triclinic Pb15S48W (111) (space group P1, No. 1) by r2SCAN+rVV10 => surface energy 0.18 J/m²
hexagonal CoOsV (space group P63/mmc, No. 194) by r2SCAN meta-GGA => energy of the cheapest swap of two unlike atoms 1.07 eV
Bi2OSe2 (space group P4/nmm), Co on Bi's site by the study of a defect (r2SCAN+rVV10, against HSE06's band edges) => defect's formation energy in mid-gap, under the growth that favours it 1.13 eV
beta-K2SO4-type barium orthosilicate (001) by r2SCAN meta-GGA => adsorption energy of H2O on a metal or metalloid ion -0.99 eV, adsorption energy of NH3 on a metal or metalloid ion -0.62 eV, adsorption energy of H2O on a metal or metalloid ion less that of NH3 -0.37 eV
hexagonal tricalcium silicate (space group P63mc, No. 186) by r2SCAN+U, scaled to measurement => energy of Mn²⁺'s emission from r2SCAN+U 1.78 eV
stannite Cu2GeHgTe4 by r2SCAN+rVV10 => elongation of the equilibrium shape 1, flatness of the equilibrium shape 1.09, share of the equilibrium shape on its main form of face 23.8 %, mean surface energy of the equilibrium shape 0.48 J/m², formation energy of a 5 nm particle -0.019 eV per atom, sphericity of the equilibrium shape 0.96
hexagonal ReSiTi (space group P-62m, No. 189) by r2SCAN meta-GGA => volume 14.3 Å³ per atom
LaYSiO4(CN2) (space group P21/c) by HSE06 hybrid DFT => calculated least direct gap 5.30 eV
CaGeO3 (space group I41/a) by HSE06 hybrid DFT => calculated least direct gap 4.69 eV, calculated band gap with spin-orbit coupling 4.62 eV, density 4.39 g/cm³, energy above competing phases 12 meV/atom [experimental value: density 4.44 g/cm³ (garnet)]
orthorhombic C3Ti4 (space group Cmmm, No. 65) by r2SCAN meta-GGA => net magnetic moment 0.00 μB per atom
monoclinic Bi2O5S (space group Pc, No. 7) by r2SCAN+rVV10 => depth of the self-trapped electron's level 2.59 eV, electron self-trapping energy 0.79 eV, self-trapping energy of an electron on a metal or metalloid 0.79 eV
triclinic Ge15PtSe8Te8 (space group P1, No. 1) by r2SCANh => volume 25.8 Å³ per atom